Simulation summary

Within r2SCAN+rVV10, dicobalt hexacarbonyl tert-butylacetylene adsorbed on Si(111), with one CH3 on each top Si atom (coverage 0.87 per nm², intact) is found to have a minimum nonbonded H(ads)···H(surf) distance of 2.10 Å and a largest change in Co-Co bond length on adsorption of 0.012 Å.

Within r2SCAN+rVV10, SiH2(NHtBu)2 adsorbed on β-Si3N4(0001) with 6.0 F and 6.0 NH per nm² (adsorbed without dissociation, 0.67/nm²) is found to have a minimum nonbonded H(ads)···H(surf) distance of 1.83 Å.

Within r2SCAN+rVV10, HfCp(NMe2)3 adsorbed on TiN(111), with a full layer of NH in the places of the next N (coverage 0.68 per nm², intact) (remark: an idealized termination) is found to have a minimum nonbonded H(ads)···H(surf) distance of 2.00 Å, a maximum adsorption-induced Hf–C bond length change of -0.045 Å and a maximum adsorption-induced Hf–N bond length change of 0.021 Å.

Within r2SCAN+rVV10, atomic H adsorbed on α-cristobalite SiO2(101) with 2.4 OSiMe3 and 2.4 OH per nm² (0.61 adsorbates per nm²) (remark: one of several forms of this termination; at best metastable, as a reacted form is lower in r2SCAN+rVV10) is found to have a minimum nonbonded H(ads)···H(surf) distance of 1.97 Å.

Within r2SCAN+rVV10, tricarbonyl(1,3-cyclohexadiene)ruthenium adsorbed on diamond(100)-(2×1), with one H on each dimer atom (adsorbed without dissociation, 0.99/nm²) is found to have a minimum nonbonded H(ads)···H(surf) distance of 2.16 Å.

H$_{2}$O at the H-terminated 4H-SiC(000-1) surface, one H atom per topmost C (adsorbed without dissociation, 1.02/nm²) was studied in r2SCAN+rVV10, where its minimum nonbonded H(ads)···H(surf) distance equals 2.10 Å and its maximum adsorption-induced O–H bond length change equals 0.003 Å.

Mo(NtBu)2(NMe2)2 adsorbed on hydroxylated α-Al2O3(0001), with 15.3 bridging OH per nm² (adsorbed without dissociation, 0.73/nm²) was studied in r2SCAN+rVV10, where its minimum nonbonded H(ads)···H(surf) distance equals 2.07 Å and its maximum adsorption-induced C–H bond length change equals 0.012 Å.

Sn(NMe2)4 adsorbed on AlN(0001), with NH2 on three in four of the top Al atoms and NH3 on the rest (coverage 1.00 per nm², intact) was studied in r2SCAN+rVV10 (remark: the slab has an unscreened polarization field), where its minimum nonbonded H(ads)···H(surf) distance equals 2.23 Å, its maximum adsorption-induced Sn–N bond length change equals 0.027 Å and its maximum adsorption-induced C–N bond length change equals 0.011 Å.

MeSO3H adsorbed on Si0.5Ge0.5(100)-(2×1), with one H on each dimer atom (adsorbed without dissociation, 0.82/nm²) was studied in r2SCAN+rVV10 (remark: one random arrangement of the alloy), where its minimum nonbonded H(ads)···H(surf) distance equals 1.66 Å, its maximum adsorption-induced S–O bond length change equals -0.015 Å and its maximum adsorption-induced O–H bond length change equals 0.013 Å.

Within r2SCAN+rVV10, H2 adsorbed on hydroxylated rutile SnO2(110), with 4.7 terminal OH and 4.7 bridging OH per nm² (coverage 0.78 per nm², intact) is found to have a minimum nonbonded H(ads)···H(surf) distance of 2.32 Å and a largest change in H-H bond length on adsorption of 0.003 Å.